Simulation summary

Q: What does B3LYP-D4/C-PCM with no outer waters give for the [Y(C₅H₇O₂)(H₂O)₆]2+ cation in aqueous media (dodecahedral, singlet, ligand bound by 2 carbonyl O; ligand, in any protonation state: acetylacetonate)?
A: The shortest bond length from Y to the ligand's carbonyl O is 2.262 Å, the longest bond length from Y to the ligand's carbonyl O is 2.291 Å, the shortest Y–Ow bond distance is 2.413 Å and the longest Y–water bond distance is 2.451 Å.